Computed values

compound, case, theory, remark, result
isolated neutral S–Ar atom pair, "lowest-lying state found, measured from the free-atom dissociation limit", scalar-relativistic LDA, not checked against measurements, V(r = 1.6 Å) 4.361 eV; V(r = 1.8 Å) 1.583 eV; V(r = 2 Å) 0.672 eV; V(r = 2.2 Å) 0.513 eV; V(r = 2.4 Å) 0.319 eV; V(r = 2.6 Å) 0.051 eV
isolated neutral P–Ar atom pair, "lowest-lying state found, measured from the free-atom dissociation limit", scalar-relativistic r²SCAN, not checked against measurements, V(r = 2.8 Å) 0.333 eV; V(r = 3 Å) 0.168 eV; V(r = 3.25 Å) 0.064 eV; V(r = 3.5 Å) 0.019 eV
isolated neutral Cl–Zn atom pair, "lowest-lying state found, measured from the free-atom dissociation limit", scalar-relativistic LDA, not checked against measurements, V(r = 1.1 Å) 43.54 eV; V(r = 1.2 Å) 27.23 eV; V(r = 1.3 Å) 16.31 eV; V(r = 1.4 Å) 9.067 eV; V(r = 1.5 Å) 4.343 eV; V(r = 1.6 Å) 1.326 eV
isolated neutral F–Ga atom pair, "lowest-lying state found, measured from the free-atom dissociation limit", scalar-relativistic MP2, not checked against measurements, V(r = 1 Å) 34.80 eV; V(r = 1.1 Å) 17.03 eV; V(r = 1.2 Å) 6.524 eV; V(r = 1.3 Å) 0.419 eV; V(r = 1.4 Å) -3.046 eV; V(r = 1.5 Å) -4.937 eV
isolated neutral Br–Ta atom pair, "lowest-lying state found, measured from the free-atom dissociation limit", scalar-relativistic CCSD(T), "not checked against measurements; lacks spin-orbit coupling, which matters here", V(r = 1.1 Å) 132.2 eV; V(r = 1.2 Å) 86.73 eV; V(r = 1.3 Å) 55.95 eV; V(r = 1.4 Å) 35.55 eV; V(r = 1.5 Å) 22.00 eV; V(r = 1.6 Å) 12.91 eV
isolated neutral H–Te atom pair, "lowest-lying state found, measured from the free-atom dissociation limit", scalar-relativistic CCSD(T), not checked against measurements, V(r = 1.2 Å) 0.739 eV; V(r = 1.3 Å) -1.094 eV; V(r = 1.4 Å) -2.159 eV
isolated neutral Sb–W atom pair, "lowest-lying state found, measured from the free-atom dissociation limit", scalar-relativistic LDA, "not checked against measurements; lacks spin-orbit coupling, which matters here", V(r = 1.8 Å) 5.624 eV; V(r = 2 Å) -1.000 eV; V(r = 2.2 Å) -3.559 eV; V(r = 2.4 Å) -4.162 eV
isolated neutral Li–Ge atom pair, "lowest-lying state found, measured from the free-atom dissociation limit", scalar-relativistic ωB97M-V, not checked against measurements, V(r = 0.7 Å) 79.04 eV; V(r = 0.8 Å) 48.69 eV; V(r = 0.9 Å) 31.23 eV; V(r = 1 Å) 20.78 eV; V(r = 1.1 Å) 14.20 eV; V(r = 1.2 Å) 9.855 eV
an isolated pair of neutral As and La atoms, "lowest electronic state found, relative to the separate atoms", scalar-relativistic MP2, not checked against measurements, V(r = 1.5 Å) 29.05 eV; V(r = 1.6 Å) 18.37 eV; V(r = 1.8 Å) 5.854 eV; V(r = 2 Å) -0.012 eV; V(r = 2.2 Å) -2.614 eV
isolated neutral H–Os atom pair, "lowest-lying state found, measured from the free-atom dissociation limit", scalar-relativistic r²SCAN, "not checked against measurements; lacks spin-orbit coupling, which matters here", V(r = 0.45 Å) 179.6 eV; V(r = 0.5 Å) 131.4 eV; V(r = 0.6 Å) 72.45 eV; V(r = 0.7 Å) 40.91 eV; V(r = 0.8 Å) 23.06 eV; V(r = 0.9 Å) 12.49 eV
isolated neutral C–Zr atom pair, "lowest-lying state found, measured from the free-atom dissociation limit", scalar-relativistic CCSD(T), not checked against measurements, V(r = 0.4 Å) 981.3 eV; V(r = 0.45 Å) 710.2 eV; V(r = 0.5 Å) 527.4 eV; V(r = 0.6 Å) 307.2 eV; V(r = 0.7 Å) 183.0 eV; V(r = 0.8 Å) 107.8 eV
isolated neutral Be–Re atom pair, "lowest-lying state found, measured from the free-atom dissociation limit", scalar-relativistic MP2, "not checked against measurements; lacks spin-orbit coupling, which matters here", V(r = 1.3 Å) 9.495 eV; V(r = 1.4 Å) 6.071 eV; V(r = 1.5 Å) 3.842 eV; V(r = 1.6 Å) 2.437 eV; V(r = 1.8 Å) 0.887 eV; V(r = 2 Å) -0.012 eV
isolated neutral B–Sb atom pair, "lowest-lying state found, measured from the free-atom dissociation limit", scalar-relativistic PBE0, not checked against measurements, V(r = 0.4 Å) 1015.6 eV; V(r = 0.45 Å) 753.3 eV; V(r = 0.5 Å) 567.0 eV; V(r = 0.6 Å) 325.6 eV; V(r = 0.7 Å) 191.7 eV; V(r = 0.8 Å) 117.1 eV
isolated neutral Co–La atom pair, "lowest-lying state found, measured from the free-atom dissociation limit", scalar-relativistic MP2, not checked against measurements, V(r = 1 Å) 133.3 eV; V(r = 1.1 Å) 77.05 eV; V(r = 1.2 Å) 43.77 eV
isolated neutral Ar–Mn atom pair, "lowest-lying state found, measured from the free-atom dissociation limit", scalar-relativistic ωB97M-V, not checked against measurements, V(r = 0.2 Å) 8616.7 eV; V(r = 0.25 Å) 5420.5 eV; V(r = 0.3 Å) 3551.9 eV; V(r = 0.35 Å) 2407.0 eV; V(r = 0.4 Å) 1675.1 eV; V(r = 0.45 Å) 1203.7 eV
isolated neutral Cu–Ag atom pair, "lowest-lying state found, measured from the free-atom dissociation limit", scalar-relativistic PBE0, not checked against measurements, V(r = 0.3 Å) 8561.2 eV; V(r = 0.35 Å) 5748.4 eV; V(r = 0.4 Å) 3991.4 eV; V(r = 0.45 Å) 2875.5 eV; V(r = 0.5 Å) 2081.5 eV; V(r = 0.6 Å) 1085.7 eV
an isolated pair of neutral Sc and Hf atoms, "lowest electronic state found, relative to the separate atoms", scalar-relativistic LDA, "not checked against measurements; lacks spin-orbit coupling, which matters here", V(r = 1 Å) 130.4 eV; V(r = 1.1 Å) 81.56 eV; V(r = 1.2 Å) 51.35 eV; V(r = 1.3 Å) 31.80 eV; V(r = 1.4 Å) 19.10 eV; V(r = 1.5 Å) 10.76 eV
isolated neutral Ag–Hf atom pair, "lowest-lying state found, measured from the free-atom dissociation limit", scalar-relativistic ωB97M-V, not checked against measurements, V(r = 0.9 Å) 391.1 eV; V(r = 1 Å) 238.7 eV
an isolated pair of neutral H and Sc atoms, "lowest electronic state found, relative to the separate atoms", scalar-relativistic PBE0, not checked against measurements, V(r = 0.05 Å) 4309.6 eV; V(r = 0.07 Å) 2754.6 eV; V(r = 0.1 Å) 1646.6 eV; V(r = 0.125 Å) 1167.6 eV; V(r = 0.15 Å) 872.4 eV; V(r = 0.2 Å) 540.8 eV
isolated neutral Nb–In atom pair, "lowest-lying state found, measured from the free-atom dissociation limit", scalar-relativistic ωB97M-V, not checked against measurements, V(r = 0.35 Å) 8050.5 eV; V(r = 0.4 Å) 5533.1 eV; V(r = 0.45 Å) 3935.3 eV; V(r = 0.5 Å) 2900.7 eV; V(r = 0.6 Å) 1672.9 eV; V(r = 0.7 Å) 987.9 eV
isolated neutral P–K atom pair, "lowest-lying state found, measured from the free-atom dissociation limit", scalar-relativistic PBE0, not checked against measurements, V(r = 0.15 Å) 10119.8 eV; V(r = 0.2 Å) 5809.9 eV; V(r = 0.25 Å) 3672.0 eV; V(r = 0.3 Å) 2522.2 eV; V(r = 0.35 Å) 1795.0 eV; V(r = 0.4 Å) 1270.9 eV
isolated neutral Mn–Re atom pair, "lowest-lying state found, measured from the free-atom dissociation limit", scalar-relativistic PBE0, "not checked against measurements; lacks spin-orbit coupling, which matters here", V(r = 1 Å) 127.2 eV; V(r = 1.1 Å) 74.50 eV; V(r = 1.2 Å) 43.05 eV; V(r = 1.3 Å) 24.41 eV; V(r = 1.4 Å) 13.56 eV; V(r = 1.5 Å) 7.408 eV
an isolated pair of neutral Mo and Ir atoms, "lowest electronic state found, relative to the separate atoms", scalar-relativistic CCSD(T), "not checked against measurements; lacks spin-orbit coupling, which matters here", V(r = 1.8 Å) -1.533 eV; V(r = 2 Å) -3.449 eV
isolated neutral Nb–W atom pair, "lowest-lying state found, measured from the free-atom dissociation limit", scalar-relativistic r²SCAN, "not checked against measurements; lacks spin-orbit coupling, which matters here", V(r = 1.1 Å) 127.8 eV; V(r = 1.2 Å) 75.46 eV; V(r = 1.3 Å) 43.24 eV; V(r = 1.4 Å) 23.34 eV; V(r = 1.5 Å) 11.23 eV; V(r = 1.6 Å) 4.129 eV
isolated neutral He–Sn atom pair, "lowest-lying state found, measured from the free-atom dissociation limit", scalar-relativistic LDA, not checked against measurements, V(r = 1.4 Å) 3.640 eV; V(r = 1.5 Å) 2.326 eV; V(r = 1.6 Å) 1.473 eV; V(r = 1.8 Å) 0.553 eV; V(r = 2 Å) 0.159 eV; V(r = 2.2 Å) -0.002 eV
isolated neutral V–Ag atom pair, "lowest-lying state found, measured from the free-atom dissociation limit", scalar-relativistic LDA, not checked against measurements, V(r = 2 Å) -0.778 eV; V(r = 2.2 Å) -1.795 eV; V(r = 2.4 Å) -2.130 eV
isolated neutral Zr–In atom pair, "lowest-lying state found, measured from the free-atom dissociation limit", scalar-relativistic r²SCAN, not checked against measurements; r2SCAN's free Zr atom has a configuration that isn't the lowest in CCSD(T), V(r = 1.8 Å) 9.438 eV; V(r = 2 Å) 3.737 eV; V(r = 2.2 Å) 0.591 eV; V(r = 2.4 Å) -0.953 eV; V(r = 2.6 Å) -1.588 eV
isolated neutral Cs–Pt atom pair, "lowest-lying state found, measured from the free-atom dissociation limit", scalar-relativistic MP2, "not checked against measurements; lacks spin-orbit coupling, which matters here", V(r = 2 Å) -0.244 eV; V(r = 2.2 Å) -2.331 eV; V(r = 2.4 Å) -2.890 eV
isolated neutral H–Co atom pair, "lowest-lying state found, measured from the free-atom dissociation limit", scalar-relativistic Hartree-Fock, not checked against measurements, V(r = 0.05 Å) 5402.2 eV; V(r = 0.07 Å) 3416.3 eV; V(r = 0.1 Å) 2021.8 eV; V(r = 0.125 Å) 1426.8 eV; V(r = 0.15 Å) 1058.0 eV; V(r = 0.2 Å) 631.9 eV
an isolated pair of neutral V and Br atoms, "lowest electronic state found, relative to the separate atoms", scalar-relativistic Hartree-Fock, not checked against measurements, V(r = 0.25 Å) 8575.3 eV; V(r = 0.3 Å) 5607.2 eV; V(r = 0.35 Å) 3891.5 eV; V(r = 0.4 Å) 2671.2 eV; V(r = 0.45 Å) 1867.3 eV; V(r = 0.5 Å) 1348.0 eV
an isolated pair of neutral F and Cr atoms, "lowest electronic state found, relative to the separate atoms", scalar-relativistic LDA, not checked against measurements, V(r = 0.4 Å) 910.1 eV; V(r = 0.45 Å) 647.5 eV; V(r = 0.5 Å) 458.3 eV; V(r = 0.6 Å) 237.3 eV; V(r = 0.7 Å) 130.1 eV; V(r = 0.8 Å) 75.48 eV
isolated neutral Zn–As atom pair, "lowest-lying state found, measured from the free-atom dissociation limit", scalar-relativistic MP2, not checked against measurements, V(r = 0.25 Å) 10101.9 eV; V(r = 0.6 Å) 869.3 eV; V(r = 0.7 Å) 508.3 eV; V(r = 0.8 Å) 296.6 eV; V(r = 0.9 Å) 170.6 eV; V(r = 1 Å) 101.9 eV